compound	symmetry	case	functional	remark	result
2H-molybdenum disulfide	-	Ru$_\text{Mo}$	DD-RSH-CAM	-	zero phonon line (electron capture at charge +1) 1.12 eV; relaxation energy (electron capture at charge +1) 0.19 eV; mean phonon energy (electron capture at charge +1) 23 meV; lower bound on the Huang Rhys factor (electron capture at charge +1) 8.3; classical barrier to nonradiative capture (electron capture at charge +1) 1.12 eV; emission peak if radiative (electron capture at charge +1) 0.93 eV
gas-phase dipolar dissociation e⁻ + SnH$_{2}$(PH$_{3}$) → SnH$_{2}$⁻ + PH$_{3}$⁺ + e⁻	-	-	ωB97M-V//ωB97X-D3(BJ)	not checked against measurements	thermochemical threshold energy at 0 K 9.27 eV
an isolated pair of neutral Si and W atoms	-	lowest electronic state found, classical scattering by the repulsive part of the potential, by centre-of-mass energy	scalar-relativistic PBE0	not checked against measurements	momentum-transfer cross section (at 100 eV) 3.93 Å²; momentum-transfer cross section (at 300 eV) 2.42 Å²; momentum-transfer cross section (at 1000 eV) 1.25 Å²; momentum-transfer cross section (at 3000 eV) 0.636 Å²
interstitial H atom near the interface of a SiO$_{2}$ layer on Si(110)	-	d = 7.7 Å into Si from interface 1, 2-fold Si coordination for q = +1, 1-fold for q = -1	HSE	one site in one model; a metastable level; this method missed its lab check	transition level above valence band of amorphous SiO2 (0/-1) 4.16 eV; transition level below conduction band of amorphous SiO2 (0/-1) 3.31 eV
cubic ruthenium aluminide (RuAl)	#221	O$_\text{i}$, H$_{2}$O and H$_{2}$ partial pressures of 1 bar each, compound formation neglected	r2SCAN+rVV10 on rescaled r2SCAN geometries	not checked against measurements	log10 of the solubility in O atoms per host atom (100 °C) -18.5; log10 of the solubility in O atoms per host atom (400 °C) -11.1; log10 of the solubility in O atoms per host atom (800 °C) -7.6
hydroxylated bixbyite Y$_{2}$O$_{3}$(111) with a bridging OH coverage of 3.1 per nm², in which 3.1 OH per nm² have been replaced by Cl	-	removal of one surface atom as YCl3(g), 1.94 nm² supercell	HSE06//r2SCAN+rVV10	not checked against measurements; an upper bound	removal energy (at the easiest site found, with any ligands taken from the surface) 7.48 eV
a 5-layer stack of WSe2 in AbA BcB CbC AcA CaC stacking	-	sites lettered from the bottom, anions in capitals	optB86b-vdW	not checked against measurements	valence band maximum relative to the vacuum above -5.017 eV; conduction band minimum relative to the vacuum above -3.954 eV
(2×1)-reconstructed Si(100) with OH/H-capped dimers (one of each per dimer), every OH on the same side of the row	-	etch step (*Si)2(*SiH)Si(OH) + HF(g) + H2O(g) → (*Si)2(*SiH)SiF + H2O(g) + H2O(g) (HF replacing OH, with H2O as the proton's relay), 1.18 nm² supercell	r2SCAN+rVV10	-	length of the new Si-F bond in the product 1.62 Å
the gas-phase dissociative ionization e⁻ + WHF → WF + H⁺ + 2 e⁻	-	-	r2SCAN-D4//ωB97X-D3(BJ)	not checked against measurements	thermochemical threshold energy at 0 K 16.66 eV
fragmentation of gaseous SiCl(NH$_{2}$)$_{3}$ into SiCl(NH$_{2}$)$_{2}$ and NH$_{2}$⁻ upon electron capture	-	-	r2SCAN-D4//ωB97X-D3(BJ)	not checked against measurements	thermochemical threshold energy at 0 K 3.91 eV
gaseous Zn(SH)	-	name: (sulfanyl)zinc	binary-encounter-Bethe (BEB) theory on Hartree-Fock orbitals with an ωB97M-V threshold	not checked against measurements	electron-impact ionization rate coefficient (Maxwellian electrons, kT = 2 eV) 5.3e-16 m³/s; electron-impact ionization rate coefficient (Maxwellian electrons, kT = 3 eV) 3.3e-15 m³/s; electron-impact ionization rate coefficient (Maxwellian electrons, kT = 5 eV) 1.6e-14 m³/s; electron-impact ionization rate coefficient (Maxwellian electrons, kT = 10 eV) 6.7e-14 m³/s
a shorted capacitor of polar (Pca21) ZrO2 (111) between Pt(111) electrodes	-	6 cation planes thick, fcc Pt strained to fit the film, abrupt single-domain model, polarization counted from cubic fluorite, planes counted from the interface that the polarization points away from	r2SCAN+rVV10	not checked against measurements	density of states at the Fermi level in cation plane 1 0.026 per eV per cation; density of states at the Fermi level in cation plane 2 0.0017 per eV per cation; density of states at the Fermi level in cation plane 3 9.6e-05 per eV per cation; density of states at the Fermi level in cation plane 4 0.00013 per eV per cation; density of states at the Fermi level in cation plane 5 0.0022 per eV per cation; density of states at the Fermi level in cation plane 6 0.033 per eV per cation
interstitial H in amorphous Ga-Zn oxide (Ga:Zn = 2:1)	-	168-atom sample no. 3	HISS + transition-state theory with r2SCAN prefactors	a learned potential made the glass; the activation energy is too high, to judge by measurements	log10 of the defect's diffusivity in cm²/s (charge +1, at 100 °C) -21.1; log10 of the defect's diffusivity in cm²/s (charge +1, at 200 °C) -17.0; log10 of the defect's diffusivity in cm²/s (charge +1, at 300 °C) -14.3; log10 of the defect's diffusivity in cm²/s (charge +1, at 400 °C) -12.3
BH3 adsorbed on bare monoclinic HfO2(-111)	-	coverage 0.76 per nm², intact	HSE06-D3//r2SCAN+rVV10	not checked against measurements	adsorption energy (against half a free B2H6 molecule) -1.39 eV
amorphous SiO$_{2}$ with an amorphous Al$_{2}$O$_{3}$ overlayer	-	O atom (bonded to 1 Si at 1.72 Å and 2 Al at 1.83 to 1.85 Å; 4.2 Å from the defect's centre; 1.3 Å into the amorphous Al2O3 from the interface) at an O vacancy with added F (charge -1; 1.1 Å into the amorphous Al2O3 from the interface) in a stack	PBEsol ΔSCF on HSE06 geometries	atoms' shifts narrowly missed their lab check; one small model of the interface; atoms move off their sites	core-level O 1s binding-energy shift (relative to the mean line inside the amorphous Al2O3 without the defect) -0.45 eV; initial-state part of the O 1s shift (relative to the mean line inside the amorphous Al2O3 without the defect) -0.43 eV; final-state (screening) part of the O 1s shift (relative to the mean line inside the amorphous Al2O3 without the defect) -0.02 eV
gas-phase reaction SnMe3(NEtMe) → SnMe2(NEtMe) + Me	-	-	ωB97M-V//PBE0-D3(BJ)	-	bond dissociation enthalpy at 298 K 280.2 kJ/mol; Gibbs energy of reaction at 298 K and 1 bar 232 kJ/mol; Gibbs energy of reaction at 500 K and 1 bar 199 kJ/mol; Gibbs energy of reaction at 700 K and 1 bar 166 kJ/mol
zinc oxide (ZnO)	-	F$_\text{O}$-S$_\text{O}$ associate, charge +1, atom: S with 4 Zn at 2.22 to 2.25 Å, part of the defect	PBEsol ΔSCF on r2SCAN geometries	such values missed their lab check, which had only other elements	core-level S 2p binding-energy shift (relative to S on O's site at charge 0) 0.48 eV
diffusion of the Si self-interstitial along the (101) twin boundary in C54 TiSi2	-	with a the shortest axis and c the longest	RPBE	not checked against measurements	segregation energy from the same defect in bulk TiSi2 (negative if bound) 0.28 eV
scission of surface-bound Mo(PF$_{2}$)(PF$_{3}$) into surface-bound Mo(PF$_{3}$) and PF$_{2}$ on Mo(110)	-	-	rev-vdW-DF2	this method puts whole depositions too far uphill	reaction energy (each species adsorbed separately) 0.04 eV
gaseous Co(EtCp)H⁻	-	triplet, anion of: (ethylcyclopentadienyl)hydridocobalt	ωB97X-D3(BJ)	-	shortest Co-C distance (center to ligand) 2.240 Å; longest Co-C distance (center to ligand) 2.259 Å; Co-H distance (center to ligand) 1.641 Å; EtCp-Co-H angle 178 degrees
gallium arsenide (GaAs)	-	N$_\text{As}$-V$_\text{As}$ associate, charge 0, spin 1/2, about C1 symmetry, nucleus: As with 4 Ga at 2.44 to 2.56 Å, 2.56 Å from the atom with the most spin	PBEsol on HSE06 geometries	this charge is never the stable one; the isotropic part lacks core polarization; in a test radical the isotropic part was over 25% off the all-electron value	isotropic ⁷⁵As hyperfine coupling a 159 MHz; axial ⁷⁵As hyperfine coupling b (A∥ = a + 2b) 21.1 MHz
amorphous Al2O3 on amorphous Si3N4	-	Al atom (bonded to 3 O at 1.82 to 1.98 Å and 2 N at 1.82 to 2.10 Å; 0.5 Å into the amorphous Si3N4 from the interface) in a stack	HSE06 ΔSCF	atoms' shifts narrowly missed their lab check; one small model of the interface; the frozen core made Al's shifts 12% off in test molecules; the band offset between the layers probably has the wrong sign	core-level Al 2p binding-energy shift (relative to the mean line inside the amorphous Al2O3) -0.13 eV
8-formula-unit perovskite SrTiO$_{3}$ cell containing 1 Zn in place of Ti and 1 vacant O site	-	most stable configuration found, stress-free, Pm symmetry, pseudocubic setting (a ≤ b ≤ c)	LDA	not checked against measurements	lattice constant a 3.842 Å; lattice constant b 3.852 Å; lattice constant c 3.876 Å; volume per formula unit 57.37 Å³; mean bond angle at the anions that join octahedra 170.4 degrees; largest deviation of a cell angle from 90° 0.1 degrees
amorphous multicomponent oxide with In, Ga and Zn cations in a mole ratio of 2:2:1	-	Ga atom (bonded to 4 O; 3.28 Å from the defect) at interstitial H (charge -1; as H on metal; nearest metals Ga at 1.8 Å, Zn at 1.9 Å, In at 2.0 Å, Ga at 3.3 Å and Zn at 3.7 Å)	LAK on r2SCAN geometries	such values missed their lab check; a learned potential made the glass; usually not the lowest form at this charge	quadrupole coupling C_Q of ⁷¹Ga -11.6 MHz